Calculated properties

compound	space group	system	method	remark	energy relative to the unstrained cell [meV/atom]	uniaxial stress, positive in tension [GPa]
monoclinic Mo4SSe6Te	Pm, no. 6	[010] axis strained uniaxially by +3%	GFN1-xTB (tight binding)	doubtful: it relaxed to a cell whose proportions differ from the given one's by over 8%	6.224	3.229